{"compound": "Rb2PdI6", "space_group": "I4/m", "method": "LDA", "remark": "doubtful: the gap is so narrow that the bands may be crossed or inverted", "computed electronic band gap [eV]": 0.11}
{"compound": "(110)-oriented ordered HgSe0.5Te0.5 surface", "space_group": "I-42d", "system": "film thickness 4.5 Å", "method": "LDA", "ionization potential [eV]": 5.40}
{"compound": "(100)-oriented Hf2CuIn surface", "space_group": "I4/mmm", "system": "film thickness 11.0 Å", "method": "r2SCAN", "computed electronic band gap [eV]": 0.00}
{"compound": "Hf2Nb2CN3", "space_group": "P4/mmm", "system": "neutral nitrogen vacancy (next to 4 Hf and 2 Nb), 32-atom supercell", "method": "HSE06", "DOS within ~0.4 eV of EF [states/eV per atom]": 0.316}
{"compound": "Be2HgZnTe4", "space_group": "P3m1", "system": "antimony-on-tellurium substitution (next to 1 Be and 3 Zn), substitution level 1/16", "method": "r2SCAN", "ΔE_sub [eV]": 1.31}
{"compound": "Sr2La2CoTe2O12", "space_group": "R-3", "method": "HSE06", "E_form [eV per atom]": -2.31}
{"compound": "Cs2PoCl2Br4", "space_group": "I4/mmm", "method": "HISS+SOC", "computed Eg (direct) [eV]": 3.112, "hole eff. mass (directional harmonic avg.) [m_e]": 1.669}
{"compound": "(100)-oriented Al3PAs2 surface", "space_group": "Cmc2_1", "system": "film thickness 11.9 Å", "method": "TASK", "ionization potential [eV]": 5.95}
{"compound": "Sc4PdZnAl2", "space_group": "R-3m", "method": "BEEF-vdW", "DOS within ~0.4 eV of EF [states/eV per atom]": 0.721}
{"compound": "(11-20)-oriented Sn2Si7C surface", "space_group": "R3m", "system": "film thickness 5.8 Å", "method": "r2SCAN", "computed electronic band gap [eV]": 0.00}
{"compound": "V6RhPt", "space_group": "Pm-3", "system": "Fe substituting for Rh, 1 in 4", "method": "r2SCAN", "lattice constant a [Å]": 4.750, "average distance from the dopant site to its 12 nearest neighbors [Å]": 2.602, "relative variation of the volume per atom [%]": -0.944}
{"compound": "TbSeO3Cl", "space_group": "Pnma", "method": "PBEsol", "lattice constant a [Å]": 7.189, "unit-cell edge length b [Å]": 6.986, "unit cell dimension c [Å]": 8.806, "theoretical density [g/cm^3]": 4.826, "average nearest-neighbor distance [Å]": 1.961, "separation of the closest pair of atoms [Å]": 1.685}
{"compound": "SrBi2O6", "space_group": "P-31m", "system": "niobium-on-bismuth substitution, 16.7% Nb-doped", "method": "r2SCAN", "remark": "doubtful: two programs disagree under PBEsol", "n at 193 nm": 1.990}
{"compound": "Mg4La2PtCu", "space_group": "Amm2", "method": "TM", "DOS within ~0.4 eV of EF [states/eV per atom]": 0.604}
{"compound": "(100)-oriented Sr2IrO3 surface", "space_group": "Immm", "system": "film thickness 5.5 Å", "method": "BEEF-vdW", "DOS within ~0.2 eV of EF [states/eV per atom]": 0.673}
{"compound": "Rb2O", "system": "(10-10) film, about 14 Å thick", "method": "HSE06", "electron affinity (EA) [eV]": 1.10}